hydroxylated m-HfO₂(1̄11) with 2.3 terminal and 2.3 bridging OH groups per nm², band of the O-H stretch of hydrogen-bonded OH bonded to two Hf (the higher in wavenumber of 2 such; one mode per cell) at the reacting site after the step O-H* + Si(nPr)Cl3 → O-Si(nPr)Cl2* + HCl, 1.3 nm² cell by PBEsol (remark: such values missed their lab check in r2SCAN+rVV10; the product may have lower forms) => harmonic frequency ω 3100 cm-1